{"compound": "amorphous In-Ga-Zn-O (In:Ga:Zn = 3:2:1)", "system": "O atom (bonded to 2 In and 1 Ga; to 2 In and 2 Ga without the defect; 2.18 Å from the defect) at an O vacancy (charge +2; the missing O was bonded to 1 In and 2 Ga; nearest metals In at 1.9 Å, Ga at 2.2 Å, Ga at 2.7 Å, Ga at 3.4 Å and Ga at 3.5 Å)", "method": "r2SCAN", "remark": "not checked against measurements; a learned potential made the glass; includes a lasting rearrangement of the glass; without the cell's charged background, about 0.2 eV higher per unit of positive charge; with the core hole its sign may differ", "initial-state O 1s binding-energy shift (relative to its element's mean in the defect-free film) [eV]": -0.27, "initial-state O 1s binding-energy shift (relative to the same atom without the defect) [eV]": -0.69}
{"compound": "HCHO* → CH2* + O* on Ir(111) at a MeCp precoverage of 1.9 nm⁻²", "system": "1.61 nm² of surface per periodic cell", "method": "harmonic transition-state theory on optB88-vdW//rev-vdW-DF2", "remark": "the same calculation in rev-vdW-DF2 missed its lab check on clean surfaces' barriers; an adsorbed state may be short-lived", "log10 of the backward rate constant in s⁻¹ (300 °C, per site at unit coverages)": 3.0}